{"compound": "Br₇Nb₃Se", "space_group": "P3m1", "method": "r2SCAN+D4", "mass density [g/cm³]": 5.26, "energy above the convex hull of competing phases [meV atom⁻¹]": -55}
{"compound": "SbAs4", "space_group": "R-3m", "method": "rev-vdW-DF2", "mass density [g/cm³]": 6.37, "density of states at the Fermi level [per eV per atom]": 0.461}
{"compound": "CaO₁₃Si₃Tb₄", "space_group": "P6₃", "method": "r2SCAN", "mass density [g/cm³]": 6.22, "energy above the convex hull of competing phases [meV atom⁻¹]": -23}
{"compound": "Ga₄O₈Si₃", "space_group": "P1̄", "method": "r2SCAN", "mass density [g/cm³]": 2.87, "energy above the convex hull of competing phases [meV atom⁻¹]": 215, "E_coh [eV per atom]": 5.27}